DFT results

Task: estimate the hybrid DFT (HSE06) result for K4La3CeS8 (R-3m).
Answer: computed bandgap 3.05 eV

Task: estimate the r²SCAN+U result for Y₂MnHfO₆ (#14).
Answer: hole effective mass mh* at 2° from [100] 6.0 m_e

Task: estimate the r²SCAN+U result for CaFeP2O7 (P-1).
Answer: computed bandgap 3.62 eV

Q: What does DFT (r2SCAN) give for La12Ni6Ga (Im-3)?
A: The plasma energy is 2.10 eV, the root-mean-square Fermi velocity is 2.21 ×10⁵ m/s and the resistivity–mean free path product (ρλ) is 26.9 ×10⁻¹⁶ Ω m².

Q: What does r²SCAN+rVV10 give for SrAuCrTe₃ (#11)?
A: The C46 is -2.6 GPa.

Task: estimate the hybrid DFT (HSE06) result for Cs₅AsS₄Br₂ (#38).
Answer: computed bandgap 3.37 eV

Q: What does DFT (r2SCAN) give for Ba2Cu3Al5 (Ibam)?
A: The C_abs/V of a small sphere in water (400–700 nm) is 21 μm²/μm³ and the C_abs/V of a small sphere in water (700–1350 nm) is 5.5 μm²/μm³.

Task: estimate the DFT (r2SCAN) result for Sc₄Ru₃Si (#123) (remark: metallic, and in good metals electrons carry most of the heat).
Answer: Pugh's ductility index (B/G) 2.19, vl 5.87 km s⁻¹, transverse sound velocity 3.13 km s⁻¹, mean acoustic wave velocity 3.50 km s⁻¹, TD 408 K and κL,min 1.0 W/m-K

Q: What does DFT (r2SCAN) give for Mn₂Au₅ (#12)?
A: The C_abs/V of a small sphere in water (400–700 nm) is 16 μm²/μm³ and the C_abs/V of a small sphere in water (700–1350 nm) is 3.8 μm²/μm³.

Q: What does DFT (r2SCAN) give for CaYPt₄Si₄ (#99)?
A: The C_abs/V of a small sphere in water (400–700 nm) is 25 μm²/μm³ and the C_abs/V of a small sphere in water (700–1350 nm) is 5.6 μm²/μm³.

Task: estimate the r²SCAN+rVV10 shifted to the HSE06 gap result for C6H10N2S2 (C2/c).
Answer: refractive index at 589 nm in a direction 31° from the a axis 1.73, n(589 nm) at 25° from c 1.92 and refractive index at 589 nm for light polarized along b 2.24

Task: estimate the DFT (r2SCAN) result for Mn₆CoRu₅ (#71).
Answer: manganese 3d occupation number per atom 5.6, Mn 3d-band center vs. EF (occupied states) -2.67 eV, cobalt 3d occupation number per atom 7.9, Co 3d-band center vs. EF (occupied states) -1.90 eV, ruthenium 4d occupation number per atom 7.4 and Ru 4d-band center vs. EF (occupied states) -2.75 eV

Task: estimate the hybrid DFT (HSE06) result for Tb₂Cu(SO₄)₂(TeO₃)₂ (#2) (remark: 4f levels left out).
Answer: computed minimum direct band gap 4.37 eV and computed band gap in the presence of spin-orbit coupling 4.33 eV

Task: estimate the r²SCAN+rVV10 result for Tl₃CeSb₂Te₆ (#12).
Answer: electric field gradient Vzz at Sb -2.93 ×10²¹ V/m², EFG asymmetry parameter η at the Sb site 0.23, magnitude of e²qQ/h at the Sb site 38.4 MHz and highest Sb NQR frequency 11.4 MHz

Q: What does r²SCAN+rVV10 give for BaAuTe2 (I-42d) (remark: metallic, and in good metals electrons carry most of the heat)?
A: The Pugh's ductility index (B/G) is 5.14, the vl is 2.65 km s⁻¹, the transverse sound velocity is 1.04 km s⁻¹, the mean acoustic wave velocity is 1.18 km s⁻¹, the TD is 110 K and the κL,min is 0.26 W/m-K.

Task: estimate the DFT (r2SCAN) result for EuCoGeN (P4/nmm).
Answer: ΔEf -0.69 eV per atom

Task: estimate the DFT (r2SCAN) result for Gd₂Zr₂O₇ (#14).
Answer: electron effective mass for density of states calculations 5.2 m_e, effective DOS Nc (T = 300 K) 3e+20 cm^-3, energy separation to the next conduction band of the same spin 0.00 eV, opposite-spin CB edge relative to the overall CB minimum 0.06 eV, effective mass (holes) 10 m_e and m*_DOS,h 10 m_e

Q: What does r²SCAN+rVV10 give for Ca₂Al(OH)₆I·2H₂O (#1)?
A: The m*_DOS,h is 9.1 m_e, the effective density of states in the valence band at room temperature is 6.9e+20 cm^-3 and the energy spacing of the two uppermost valence bands is 0.02 eV.

Q: What does r²SCAN+rVV10 give for C6Br2F4 (P21/c)?
A: The ΔEf is -0.56 eV per atom.

Task: estimate the DFT (r2SCAN) result for Ti₆IrCu (#139).
Answer: average Bader volume of Ti 14.2 Å³, average Bader volume of Ir 24.8 Å³ and average Bader volume of Cu 16.1 Å³

Task: estimate the DFT (r2SCAN) result for Ca6Ag2In (Immm).
Answer: plasma energy 2.32 eV, root-mean-square Fermi velocity 3.17 ×10⁵ m/s, resistivity–mean free path product (ρλ) 32.8 ×10⁻¹⁶ Ω m², lowest Drude plasma frequency 1.67 eV, ħω_p (max) 3.01 eV and resistivity–mean free path product along the best axis 21.6 ×10⁻¹⁶ Ω m²

Q: What does DFT (r2SCAN) give for Mg2Pd4Pt3 (C2/m)?
A: The palladium 4d occupation number per atom is 9.4, the Pd 4d-band center vs. EF (occupied states) is -2.68 eV, the platinum 5d occupation number per atom is 9.1 and the Pt 5d-band center vs. EF (occupied states) is -2.93 eV.

Q: What does DFT (r2SCAN) give for CrMn₂Ru₅ (#8)?
A: The logarithmic volume derivative of the magnetic moment is 1.63 and the bulk modulus of elasticity is 208 GPa.

Q: What does r²SCAN+rVV10 give for RbSnCl₃ (#62)?
A: The occupied Cl 3p band center relative to the valence band maximum is -2.22 eV.